BaHfTi$_{2}$O$_{7}$ (Imma, orthorhombic), external pressure of 4 GPa by PBEsol (remark: doubtful: the result may have an error that comes from the set-up or the analysis) => direction-averaged hole mass m$_{h}$ (harmonic mean) 0.670 m_e
HgZnS$_{2}$ (Cm, monoclinic), +3% uniaxial strain parallel to [010] by SCAN => direction-averaged hole mass m$_{h}$ (harmonic mean) 0.287 m_e